* HfTi₂N (hafnium titanium nitride) (Cmmm): r2SCAN formation energy per atom -1.12 eV atom⁻¹
* Sr(PF₆)F (P2₁/m): r2SCAN atomic volume 13.6 Å³/atom
* LuOs₂Si₂ (lutetium osmium silicide) (I4/mmm): r2SCAN line resistivity at 8 nm linewidth and 300 K (square cross-section, r2SCAN) 27.1 μΩ·cm
* K₃VS₄ (potassium vanadium sulfide) (Pnma): HSE06 theoretical minimum direct band gap 2.60 eV
* Rb₄WRe₂O₁₂ (rubidium tungsten rhenium oxide) (P3̄m1): r2SCAN (remark: without LO-TO splitting) top zone-centre optical mode 1009 1/cm
* CuC₄N₃ (Cc): r2SCAN atomic volume 20.7 Å³/atom
* Sn3O4 (P21/c): HSE06 net magnetic moment μ 0.00 μB per atom
* Li2Be2Se3 (R-3m): HSE06+D3 net magnetic moment μ 0.00 μB per atom
* HgGa2Se4 (I-42m): perturbation theory for the dielectric response (r2SCAN) high-frequency dielectric constant ε∞ used in the polaron model 7.82
* Li2WO4 (Pnma): r2SCAN (remark: without LO-TO splitting) top zone-centre optical mode 948 1/cm
* corundum-type Ga₂O₃, temperature: 300: PBEsol four-phonon scattering fraction for heat-carrying phonons at 300 K (BTE, PBEsol) 5 %, PBEsol BTE phonon MFP at 50% thermal conductivity accumulation at 300 K 62.6 nm
* Bi₂PoSe₂ (R3̄m): r2SCAN+rVV10 net magnetic moment μ 0.00 μB per atom